C28H14Cl2N4 (P-1, no. 2), +2.25% equibiaxial strain in (001), other strain components zero by HSE06+D3(BJ) (remark: doubtful: the k-mesh, or the interpolation on it, may be too coarse) → calculated band gap 0.23 eV
Bi2GeO5 (Cmc21), -1.2% uniaxial strain along [010] by DFT (LDA) → calculated smallest direct gap 2.563 eV [observed: Bi2GeO5 (orthorhombic, Cmc21): optical gap = 3.35 eV (powder, nanostructure, from absorption edge near 370 nm, nanosheet microflowers, UV-vis diffuse reflectance)]
SnNd2LaO (P4/mmm, no. 123), biaxially strained by -2% in the (001) plane by PET-OMat-S (machine-learned potential) → energy relative to the unstrained cell 8.922 meV/atom, mean in-plane stress, positive in tension -3.083 GPa
WY6O12 (R-3, no. 148) by evGW0@PBEsol → calculated band gap 5.23 eV
Cu6CaSi2 (P4/mmm, no. 123) by PET-OMAD-S (machine-learned potential) → shear modulus (Hill average) 47.61 GPa, Young's modulus (Hill average) 125.0 GPa, elastic constant C11 192.0 GPa, elastic constant C12 31.52 GPa, elastic constant C13 99.39 GPa, elastic constant C33 174.5 GPa
Ga2Co2Ce (I4/mmm, no. 139) by DFT-r2SCAN (remark: doubtful) → formation energy -0.31 eV/atom
Ni2Pd3RuSi3 (Amm2, no. 38) by DFT-PBEsol → elastic Debye temperature 375.9 K
GeSi3 (P-4m2) by RPA@r2SCAN → formation energy 0.00 eV/atom